Compound & Space group & System & Theory & Remark & Result \\
\hline
Mg$_2$Cu & Fddd, #70 & r2SCAN structure, axes a < b < c & hybrid DFT (HSE06) & - & ballistic conductance per area (across the (001) plane) 0.487 ×10¹⁵ S/m²; ballistic conductance per area (across the (100) plane) 0.596 ×10¹⁵ S/m²; ballistic conductance per area (across the (010) plane) 0.529 ×10¹⁵ S/m²; ballistic conductance per area (across the (110) plane) 0.574 ×10¹⁵ S/m²; ballistic conductance per area (across the (101) plane) 0.591 ×10¹⁵ S/m²; ballistic conductance per area (across the (011) plane) 0.514 ×10¹⁵ S/m² \\
clean Cu(111) & - & H2O adsorbed on a full inhibitor layer of iodoethane (bound by EtI → C2H5* + I*; 2.7 per nm²), 1.48 nm² cell & r2SCAN+rVV10 & this method missed its lab check on layers' densities and losses & molecular adsorption energy (negative if bound) -0.17 eV \\
4H-carborundum & - & $\mathrm{Fe_{Si}}$ center, 4H polytype, hexagonal (h) Si site, neutral, 1e20 defects/cm³, averaged over directions & HSE06 (partly with r2SCAN force constants) + T-matrix and Boltzmann transport & the same calculation in r2SCAN missed its lab check; from a small supercell, whose images affect the defect strongly & lattice thermal conductivity at 200 K 488 W/(m K); lattice thermal conductivity at 400 K 190 W/(m K); lattice thermal conductivity at 600 K 123 W/(m K) \\
amorphous In-Ga oxide (In:Ga = 1:5) & - & In atom (neighbours O at 2.06, 2.08, 2.10 and 2.27 Å; nearest metal Ga at 3.02 Å; 1.94 Å from the defect) at an O vacancy (charge +1; the missing O was bonded to 1 In and 2 Ga; nearest metals Ga at 1.7 Å, In at 1.9 Å, Ga at 2.3 Å, Ga at 3.2 Å and Ga at 3.4 Å) & HSE06 on r2SCAN geometries & a learned potential made the glass; this form is never the stable one in HSE06 & net s spin on the atom (in its PAW sphere) 0.044 electrons; net p spin on the atom (in its PAW sphere) 0.037 electrons; net d spin on the atom (in its PAW sphere) 0.019 electrons \\
the gas-phase reaction MoCl5(NH2Me) → MoCl5 + MeNH2 & - & - & a collision-limit estimate on ωB97M-V//PBE0-D3(BJ) & not checked against measurements & log10 of an upper bound on the high-pressure rate constant in s⁻¹ (200 °C) 5.3; log10 of an upper bound on the high-pressure rate constant in s⁻¹ (300 °C) 7.6; log10 of an upper bound on the high-pressure rate constant in s⁻¹ (400 °C) 9.2 \\
layered hexagonal GaN alloyed with Lu (8.33% of the cation sublattice), flat layers imposed & - & clamped to the wurtzite phase's (0001) plane at +2% biaxial strain, one quasi-random Ga44Lu4N48 cell & r2SCAN+rVV10 & - & mean Bader charge of Ga 1.69 e; mean Bader charge of Lu 1.96 e; mean Bader charge of N -1.72 e \\
reduced-density amorphous InGaZnO$_4$ (ρ = 4.75 g cm⁻³) & - & Zn atom (bonded to 4 O; 3.67 Å from the defect) at interstitial H (charge -1; as a hydroxyl; nearest metals Zn at 2.5 Å, Zn at 2.5 Å, Zn at 3.2 Å, Ga at 3.6 Å and In at 3.6 Å) & HSE06 on r2SCAN geometries & such values missed their lab check; a learned potential made the glass; metals trap two of the electrons, and in HSE06 such forms are almost never as stable as charge +1; the sign means little, as η is near 1 & quadrupole coupling C_Q of ⁶⁷Zn -26.8 MHz \\
gaseous Zr(NEtMe)2 & - & name: bis(ethylmethylamido)zirconium & ωB97M-V//ωB97X-D3(BJ) & - & Zr 5s share of the extra electron's orbital in the relaxed anion 57 %; Zr 4d share of the extra electron's orbital in the relaxed anion 26 %; share of the extra electron's orbital in the relaxed anion that lies outside the free atoms' occupied shells 12 %; root-mean-square radius of the extra electron's orbital in the relaxed anion 2.8 Å \\